{"compound": "BiCu₂CsCl₆", "space_group": "R3̄, rhombohedral", "system": "-1% strain applied along the [0001] axis", "method": "r²SCAN", "lowest optical phonon at the zone centre (negative if imaginary) [cm⁻¹]": 23.36, "mean electronic relative permittivity": 3.307, "long-wavelength refractive index (mean over directions)": 1.818, "birefringence (extraordinary less ordinary index)": -0.311}
{"compound": "AlGaAsSb", "space_group": "P3m1, trigonal", "method": "PET-OMat-S (machine-learned potential)", "lowest optical phonon at the zone centre (negative if imaginary) [cm⁻¹]": 54.58}
{"compound": "EuAs₂O₄I", "space_group": "P4/mmm, tetragonal", "method": "PBEsol", "lowest optical phonon at the zone centre (negative if imaginary) [cm⁻¹]": -205.7}
{"compound": "Al₃N₂P", "space_group": "Imm2, orthorhombic", "system": "+0.8% biaxial strain parallel to (001)", "method": "PBEsol", "lowest optical phonon at the zone centre (negative if imaginary) [cm⁻¹]": 181.8}
{"compound": "Al₃Ga₂InAs₆", "space_group": "P3m1, trigonal", "system": "+1.5% biaxial strain parallel to (0001)", "method": "r²SCAN", "lowest optical phonon at the zone centre (negative if imaginary) [cm⁻¹]": 36.30}
{"compound": "Ni₄PtMn", "space_group": "Cmmm, orthorhombic", "method": "PBEsol", "lowest optical phonon at the zone centre (negative if imaginary) [cm⁻¹]": 144.2}
{"compound": "C5H3ClN2O2", "space_group": "P1", "system": "at 6 GPa", "method": "SevenNet-0+D3(BJ) (machine-learned potential)", "lowest optical phonon at the zone centre (negative if imaginary) [cm⁻¹]": 71.15}
{"compound": "CdZnFr₂I₆", "space_group": "P3̄m1, trigonal", "method": "r²SCAN", "lowest optical phonon at the zone centre (negative if imaginary) [cm⁻¹]": 21.61, "mean electronic relative permittivity": 3.811, "long-wavelength refractive index (mean over directions)": 1.952, "birefringence (extraordinary less ordinary index)": 0.070}
{"compound": "AlGa₅As₄Sb₂", "space_group": "Pmm2, orthorhombic", "method": "r²SCAN", "lowest optical phonon at the zone centre (negative if imaginary) [cm⁻¹]": 50.56}
{"compound": "Ag₄NaCl₅", "space_group": "I4/mmm, tetragonal", "method": "HISS+SOC", "lowest optical phonon at the zone centre (negative if imaginary) [cm⁻¹]": 26.10}
{"compound": "Ge₃Si₂", "space_group": "R3̄m, rhombohedral", "system": "+3% biaxial strain parallel to (0001)", "method": "r²SCAN", "lowest optical phonon at the zone centre (negative if imaginary) [cm⁻¹]": 55.68}
{"compound": "Be₃CdS₂Te₂", "space_group": "Pm, monoclinic", "method": "PET-MAD-S 1.6 (machine-learned potential)", "lowest optical phonon at the zone centre (negative if imaginary) [cm⁻¹]": 59.33}
{"compound": "AgRbSi₂", "space_group": "P4/mmm, tetragonal", "method": "r²SCAN", "lowest optical phonon at the zone centre (negative if imaginary) [cm⁻¹]": 28.55}
{"compound": "chalcopyrite GaCuSe₂", "space_group": "I4̄2d, tetragonal", "method": "PBEsol", "lowest optical phonon at the zone centre (negative if imaginary) [cm⁻¹]": 63.28, "mean lattice thermal conductivity at 300 K [W/(m K)]": 9.688, "lattice thermal conductivity across the c axis at 300 K [W/(m K)]": 9.472, "lattice thermal conductivity along the c axis at 300 K [W/(m K)]": 10.12, "mean lattice thermal conductivity at 300 K with a single isotope of each element [W/(m K)]": 9.801}
{"compound": "IO2F", "space_group": "Cc", "system": "+3% biaxial strain in the (010) plane", "method": "rVV10", "lowest optical phonon at the zone centre (negative if imaginary) [cm⁻¹]": 77.62}
{"compound": "SnSrK₂Te₄", "space_group": "I4̄2m, tetragonal", "method": "r²SCAN", "lowest optical phonon at the zone centre (negative if imaginary) [cm⁻¹]": 50.04}